DFT results

| Crystal | Space group | System | Method | Remark | Result |
|---|---|---|---|---|---|
| gadolinium-doped HfO$_2$ in the polar Pca2_1 phase, Gd on 6.25% of cation sites with compensating V_O on 1.56% of O sites | - | (001) film, +1% biaxial strain, Hf$_{30}$Gd$_2$O$_{63}$ SQS cell, homogeneous polarization switching with polar and spacer layers interchanged | r2SCAN+rVV10 | 4f levels left out | volume per cation site (at the transition state) 34.37 Å³; computed band gap (at the transition state) 3.82 eV |
| exchange reaction IrHF$_5$(g) + BH$_3$(g) → IrH$_2$F$_4$(g) + BH$_2$F(g) | - | - | ωB97X-D3(BJ) | - | Ir-F distance (reacting bond in the first reactant) 1.91 Å; Ir-F Mayer bond order (reacting bond in the first reactant) 0.77; Hirshfeld charge on the Ir in the first reactant 0.77 e; B-H distance (reacting bond in the second reactant) 1.20 Å; B-H Mayer bond order (reacting bond in the second reactant) 0.98; Hirshfeld charge on the B in the second reactant 0.18 e |
| amorphous oxide of In and Zn in the atomic ratio 1:5 | - | O atom (bonded to 2 In and 2 Zn; 2.42 Å from the defect) at an O vacancy (charge +2; the missing O was bonded to 2 In and 2 Zn; nearest metals In at 2.2 Å, Zn at 2.2 Å, In at 2.4 Å, Zn at 2.5 Å and Zn at 3.2 Å) | LAK on r2SCAN geometries | such values missed their lab check; a learned potential made the glass; the structure isn't a minimum in HSE06 | quadrupole coupling C_Q of ¹⁷O 3.02 MHz |
| fluorinated m-ZrO$_2$($\bar{1}$11) with 18.0 F/nm² | - | reaction Zr(OH)2* + F* + H2O(g) → Zr(OH)3* + HF(g) at a top Zr atom (originally bonded to 6 F; already out on the surface, 6.4 Å from its lattice site), for a reconstructed variant of the surface, lateral cell area 1.33 nm² | ωB97M-V//r2SCAN+rVV10 | not checked against measurements; a state may be metastable; includes a rearrangement of the surface; the surface has many rebuilt forms, and lower ones may exist; the surface is metastable, as it has a lower form | reaction energy of the ligand's uptake 0.27 eV |
| m-zirconium dioxide | - | defect pair of a Nb dopant on a Zr site and a Ga dopant on a Zr site (Nb$_{Zr}$–Ga$_{Zr}$), charge state +1, total spin 1/2, approximate point group C1 | PBEsol on HSE06 geometries | a lower, rearranged state exists | net spin on all the Ga atoms -0.01 electrons; net spin on all the Nb atoms 0.00 electrons; net spin on all the O atoms 1.05 electrons; net spin on all the Zr atoms -0.04 electrons |
| reaction Ti(cyclo[CCHCHCHCH])(CH3)2(Cp)* → Ti(CH3)2(Cp)* + cyclo[CCHCHCHCH]* on Si-terminated C49-TiSi2(021) (axes a < c < b) | - | - | r2SCAN+rVV10//rev-vdW-DF2 | the same calculation in rev-vdW-DF2 missed its lab check; DFT didn't follow the whole path | activation barrier from the adsorbed reactant 1.18 eV |
| hydroxylated bixbyite Y2O3(111), with 3.1 bridging OH per nm² | - | Cl atom (in ClMoO2; bonded to Mo, and to Y of the surface) of reacted MoO2Cl2 (split into ClMoO2 (on O and Y) and Cl (on Y)), coverage 0.52 per nm² | PBEsol ΔSCF on r2SCAN+rVV10 geometries | its lab check passed, but had no case like this; other products may be lower | core-level Cl 2p3/2 binding energy (from the vacuum level of the adsorbate-free surface, calibrated to one measured line) 202.65 eV |
| otherwise H-terminated Ge(001)-(2×1) | - | reaction H* + Br* → HBr(g) (recombinative desorption) at neighbouring atoms of two dimers in one row (Ge-H and Sn-Br), 2.56 nm² simulation cell | RPBE//r2SCAN+rVV10 | not checked against measurements | reaction energy (to the separated products) 1.64 eV; reaction energy (to the adsorbed products, before desorption) 1.94 eV; desorption energy of the gaseous product -0.30 eV |
| interstitial H in a non-crystalline In-Ga-Zn mixed oxide (In:Ga:Zn = 5:1:3 by moles of metal) | - | N = 168 atoms, sample 2 | r2SCAN + transition-state theory | a learned potential made the glass; not checked against measurements | ratio of the proton's diffusivity to the deuteron's (at 100 °C) 2.2; ratio of the proton's diffusivity to the deuteron's (at 200 °C) 1.8; ratio of the proton's diffusivity to the deuteron's (at 300 °C) 1.6 |
| O dangling bond with a single Hf back neighbor near the interface of an amorphous HfO$_2$ film on monolayer WS$_2$ | - | 1.4 Å into the amorphous HfO2 from interface 1, total charge 0, reaction: O-H → bare O + H on a nearby anion | HSE06+D3(BJ) + transition-state theory with a kT/h prefactor | one path at one site in one model; not checked against measurements | log10 of the zero-point-corrected forward rate per second (at 125 °C) 3.9; log10 of the zero-point-corrected forward rate per second (at 400 °C) 7.8 |
| bare Rh(111) | - | ordered monolayer of the phosphonic acid C11H23O3P (R-PO(OH)2 → RPO3H* + ½ H2, R = undec-10-enyl), 4.6 molecules per nm², 2 per cell | BEEF-vdW on rev-vdW-DF2 geometries | this kind of calculation missed its lab check; such changes were mostly too negative | change in work function on coating -1.31 eV |
| F occupying an interstitial site under the Ni-terminated (100) surface of delta-Ni$_2$Si | - | axis order b < a < c, 1.9 nm⁻² of F, most stable site (depth 2.15–4.3 Å) | BEEF-vdW on rescaled rev-vdW-DF2 geometries | the same calculation in rev-vdW-DF2 missed its lab check on pure metals; metastable, as a structure with a displaced host atom lies lower | energy relative to F on the surface 4.31 eV |
| aqueous conversion of [Mn(CH2N5)2(H2O)4] (octahedral, sextet, ligand bound by 2 ring N) to [Mn(CH2N5)2(H2O)3] (trigonal bipyramidal, sextet, ligand bound by 2 ring N) | - | balanced by liquid water; ligand, in any protonation state: 5-aminotetrazolate | ωB97M-V/SMD//B3LYP-D4 with no outer waters | not checked against measurements | standard Gibbs energy change at 25 °C 18.9 kJ/mol |
| amorphous oxide of In and Ga in the atomic ratio 3:1 | - | Ga atom (bonded to 4 O; 3.90 Å from the defect) at an O vacancy holding one H (charge +1; as H on metal; the missing O was bonded to 3 In and 1 Ga; nearest metals In at 2.1 Å, Ga at 2.2 Å, In at 2.2 Å, In at 2.5 Å and In at 3.4 Å) | HSE06 on r2SCAN geometries | such values missed their lab check; a learned potential made the glass | quadrupole coupling C_Q of ⁷¹Ga -16.0 MHz |
| reaction Hf(CH3O)(MeCp)(CH3)* → Hf(MeCp)(CH3)* + CH3O* on Hf/N-terminated HfN(100) | - | - | rev-vdW-DF2 | this method puts whole depositions too far uphill | reaction energy (each species adsorbed separately) 0.51 eV |
| amorphous oxide of In and Ga in the atomic ratio 1:2 | - | O atom (neighbours Ga at 1.87 Å (which has 5 O), Ga at 2.06 Å (5 O), In at 2.24 Å (5 O), In at 2.51 Å (6 O)), defect-free, melt-quenched sample 5, broadened by 1 eV, energy scale aligned to the experimental peak of ZnO | LAK with a full core hole on r2SCAN geometries | not checked against measurements; a learned potential made the glass | peak cross-section of the O K-edge absorption (1st of 2 peaks) 1.23 Mb; peak cross-section of the O K-edge absorption (2nd of 2 peaks) 0.91 Mb |
| bare InP(110) | - | Zn atom (in C2H5Zn; bonded to C, and to P of the surface) of the adsorbed product of the step ZnEt2 → ZnEt* + Et*, coverage 0.68 per nm² | PBEsol ΔSCF on r2SCAN+rVV10 geometries | not checked against measurements; the product may have lower forms | core-level Zn 2p3/2 binding-energy shift (relative to Zn bonded to 2 C in gaseous ZnEt2) -1.01 eV |
| the gas-phase ligand exchange SiH(N(CH3)2)3 + Si2H6 → SiH2(N(CH3)2)2 + CH3N(CH3)SiH2SiH3 | - | - | transition-state theory with Eckart tunneling on PBE0-D3(BJ)//ωB97X-D3(BJ) | not checked against measurements | log10 of the rate constant in cm³ molecule⁻¹ s⁻¹ (100 °C, high-pressure limit) -28.1; log10 of the rate constant in cm³ molecule⁻¹ s⁻¹ (200 °C, high-pressure limit) -25.5; log10 of the rate constant in cm³ molecule⁻¹ s⁻¹ (300 °C, high-pressure limit) -23.7; log10 of the rate constant in cm³ molecule⁻¹ s⁻¹ (400 °C, high-pressure limit) -22.5 |
| niobium nitride | P$\bar{6}$m2, No. 187 | Pt dopant on a Nb site (Pt$_{Nb}$) | r2SCAN meta-GGA | - | Bader charge of Pt -0.15 e; magnetic moment of Pt 0 μB; relaxation volume 1.8 Å³; shortest Pt-N distance 2.24 Å; shortest Pt-Nb distance 2.63 Å |
| initially bare Si0.5Ge0.5(100), with buckled dimers (p(2×2)), after adsorbing 13.1 Br per nm² | - | 1.23 nm² cell | r2SCAN+rVV10 | a rebuilt layer, which a real surface needn't reach; one random arrangement of the alloy | number of broken back bonds in the cell 9 |
| regular As-As bond with added NH near the interface of Al2O3 on As-terminated GaAs(001) | - | 1.0 Å beneath the top (001) surface of GaAs, As-terminated, in contact with Al$_2$O$_3$, interface 1 | HSE06 hybrid DFT | one site in one model; one charge is only metastable; a lower structure may be missing; the passivant doesn't stay bonded at the defect; the defect moves or rebonds away from this site; this method missed its lab check | transition level above valence band of GaAs (+1/0) -0.92 eV |
| otherwise clean Si(001)-2×1 | - | reaction GeCl3* → GeCl2* + Cl* (decomposition of an adsorbed fragment; the group's Cl moves to a surface Si atom that is two bonds from its site, and its Ge atom bonds to a surface Si atom that is two bonds from its site) at the two atoms of one dimer (Si-GeCl3 and Si-Cl), 2.36 nm² cell | r2SCAN+rVV10 | the surface rearranged as it relaxed | zero-point correction to the activation barrier (from the start of the path) -0.01 eV |
| InGaZnO4 | P2/m | Al on Ga's site next to interstitial O, Ga and Zn ordered in rows, charge -2, C1 symmetry, further mode above the host's phonon bands: the highest of 4, largest on an O with 2 Ga and 2 Zn as neighbours | r2SCAN meta-GGA | the structure may be metastable in r2SCAN | harmonic wavenumber 777 cm-1 |
| amorphous oxide with a metal composition of In:Ga:Zn = 2:3:1 | - | O atom (of a hydroxyl; neighbours Zn at 2.02 Å (which has 4 O), In at 2.19 Å (6 O), In at 2.25 Å (6 O); H at 1.017 Å; 1.02 Å from the defect) at interstitial H (charge +1; as a hydroxyl; nearest metals Ga at 2.5 Å, In at 2.6 Å, Zn at 2.7 Å, In at 2.8 Å and Ga at 2.8 Å) | LAK on r2SCAN geometries | such values missed their lab check; a learned potential made the glass | quadrupole coupling C_Q of ¹⁷O -3.72 MHz; field-gradient asymmetry η 0.24 |